- reaction RuCp2* → Ru(Cp)* + (Cp)* on Ru(10-15) precovered with 8.9 O per nm², simulation cell of 1.69 nm² in the surface plane: harmonic transition-state theory on rev-vdW-DF2 (remark: this method missed its lab check on clean surfaces' barriers; the layer has a lower arrangement that the search missed; the layer rearranges into a higher form than its reference, and a lower one may exist; the search may have missed a lower arrangement of the layer; may be too fast, as any rise to the separated fragments isn't counted) common logarithm of the reaction probability per surface collision from the gas phase at 300 °C, layer blocking not included 0.0
- MoO<sub>2</sub>F<sub>2</sub>(a) → MoO<sub>2</sub>F(a) + F(a) on the Mo(110) surface with a preadsorbed fluorine density of 10.7 atoms/nm², simulation cell of 1.12 nm² in the surface plane: harmonic transition-state theory on optB88-vdW//rev-vdW-DF2 (remark: the same calculation in rev-vdW-DF2 missed its lab check on clean surfaces' barriers; the layer has a lower arrangement that the search missed; the saddle has no imaginary mode on a rigid slab; the layer rearranges into a higher form than its reference, and a lower one may exist; an earlier saddle may be higher; may be too fast, as any rise to the separated fragments isn't counted) common logarithm of the reaction probability per surface collision from the gas phase at 300 °C, layer blocking not included 0.0